We ran r2SCAN+rVV10 on the reaction Si-O + NH3 → Si-NH2 + H-O of one molecule with one Si-O bond in B/P co-doped amorphous silica (3 B and 2 P per 14 Si, Si28B6P4O75 supercell) (cleavage of one 1.66 Å bond chosen for a low-lying transition state, between an attacked Si bonded to 4 O and a leaving O bonded to 1 P and 1 Si with a bond angle of 123°) (remark: barely checked against measurements; the glass is a bond-switching model; other bonds change too; probably about 0.2 eV too low, to judge by coupled cluster on molecules; includes a lasting rearrangement of the glass) and found that its transition-state energy (relative to the free gas and the empty glass) is 0.18 eV.
We ran PBEsol on In cluster with 5 atoms on W(110) (putative global minimum, unreacted with the surface) (remark: the same calculation in r2SCAN+rVV10 missed its lab check) and found that its binding energy per atom against isolated adatoms (positive if bound) is 0.25 eV, its energy to detach one atom as an isolated adatom is 0.32 eV, its binding energy per atom against free atoms (positive if bound) is 3.56 eV and its energy to split into adsorbed clusters of 3 and 2 atoms is 0.47 eV.
When P substituting for Ru at the coincidence interface of RuAl(110) with Ti-terminated TiN(111) (one solute atom per 1.64 nm², matched at 13:21 surface cells, rotated by 11.3°, TiN strained by 1.7% and -1.2%) is calculated with r2SCAN (remark: this method missed its lab check; an idealized interface, with no sites tried inside the TiN; a lower, rearranged form isn't counted; the conductor would break within itself first), the Rice-Wang change in the work of separation per solute atom (negative if embrittling) (solute on the TiN fracture surface) is -1.94 eV and the change in the work of separation per area (solute on the TiN fracture surface) is -0.19 J/m².
When a surface Ru atom (bonded to 6 Al and 4 Ru, and to Cl of the adsorbate; 0.1 Å above the adsorbate-free surface's top heavy atom) beside intact adsorbed PCl3 on bare RuAl(110) surface (θ = 1.00 nm⁻²) is calculated with PBEsol ΔSCF on r2SCAN+rVV10 geometries (remark: its lab check passed, but had no case like this; its calibration, in a metal, may not carry over; at best metastable, as a reacted form is lower), the core-level Ru 3d5/2 binding energy (from the Fermi level, calibrated to one measured line) is 278.80 eV.
When cleavage of the TiCl(NH2)2–Cl bond in gas-phase TiCl2(NH2)2 is calculated with B2GP-PLYP-D3(BJ)//ωB97X-D3(BJ) (remark: not checked against measurements), the bond dissociation energy at 0 K is 4.36 eV.
When a tantalum interstitial defect (Ta_i) in c-BAs is calculated with HSE06 (remark: a lower state may be missing; a charge may not be stable; this method missed its lab check), the highest stable charge is 2 e.
We ran LAK with a full core hole on r2SCAN geometries on an O atom (neighbours In at 2.04 Å (which has 4 O), In at 2.06 Å (5 O), In at 2.09 Å (5 O); 2.54 Å from the defect) at an O vacancy (charge 0; the missing O was bonded to 2 In and 1 Ga; nearest metals Ga at 1.6 Å, In at 2.2 Å, In at 2.6 Å, Ga at 3.0 Å and In at 3.6 Å) in amorphous In-Ga oxide (In:Ga = 3:1) (remark: such values missed their lab check; a learned potential made the glass) and found that its shift of the onset of the O K-edge absorption (relative to the same atom without the defect) is -0.53 eV and its shift of the centroid of the O K-edge absorption (relative to the same atom without the defect) is 0.08 eV.
When the reaction SiCl4(g) → SiCl3* + Cl* (dissociative adsorption) at the two atoms of the upper terrace's last dimer (bare Si and bare Si) on H-covered Si(001)-(2×1) with rebonded SB step edges, apart from the reacting sites (4.73 nm² supercell) is calculated with r2SCAN+rVV10 (remark: not checked against measurements), the adsorption energy before reaction (negative if bound) is -0.38 eV and the reaction energy (from the separated reactants to the product) is -2.45 eV.
We ran optB88-vdW//rev-vdW-DF2 on Mo(PF3)4 surface species on a Mo3Si(110) slab with silicon termination (remark: the same calculation in rev-vdW-DF2 missed its lab check) and found that its formation energy (against Mo(s), HF(g), PH3(g) and H2(g)) is -9.76 eV.
When wurtzite AlN with Sc on 16.7% of the cation sites ((0001) film at 0% biaxial strain, one quasi-random Al40Sc8N48 cell) is calculated with r2SCAN+rVV10 (remark: not checked against measurements), the longitudinal sound speed along c at open circuit is 9.89 km/s.
We ran r2SCAN + SOC + Boltzmann transport with a constant mean free path on Sr2Pb3 in P4/mbm, #127 (cell and coordinates from the r²SCAN meta-GGA) (remark: the same calculation in r2SCAN missed its lab check) and found that its ordinary weak-field Hall coefficient at 295 K (negative if electron-like) (field along a) is -0.649 ×10⁻¹⁰ m³/C, its ordinary weak-field Hall coefficient at 295 K (negative if electron-like) (field along c) is 11.7 ×10⁻¹⁰ m³/C and its ordinary weak-field Hall coefficient at 295 K (negative if electron-like) (averaged over directions) is 3.46 ×10⁻¹⁰ m³/C.
We ran r2SCAN + Boltzmann transport with a constant mean free path on TiPdSi in Pnma, #62 (r²SCAN meta-GGA geometry, axes labelled c, a, b from longest to shortest) (remark: this method missed its lab check; a component's sign depends on the scattering that is assumed) and found that its ordinary weak-field Hall coefficient at 295 K (negative if electron-like) (field along a) is 11.2 ×10⁻¹⁰ m³/C, its ordinary weak-field Hall coefficient at 295 K (negative if electron-like) (field along b) is 96.4 ×10⁻¹⁰ m³/C, its ordinary weak-field Hall coefficient at 295 K (negative if electron-like) (field along c) is 39.7 ×10⁻¹⁰ m³/C and its ordinary weak-field Hall coefficient at 295 K (negative if electron-like) (averaged over directions) is 49.1 ×10⁻¹⁰ m³/C.